Simulation summary

With HISS, we obtain for the (100) surface of CaCO3-IIIb (P-1) (8.7 Å film) a theoretical bandgap of 6.83 eV.
Calculations on As substituting for Te (site 1 of 4) in TiMoTe4 (P-3m1) (1 in 24) with rev-vdW-DF2 yield a substitution energy E_sub of 0.74 eV.